{"compound": "Ag2SO4", "space_group": "Fd-3m", "method": "r²SCAN", "position of the highest-frequency peak in the oxygen NQR spectrum [MHz]": 2.80}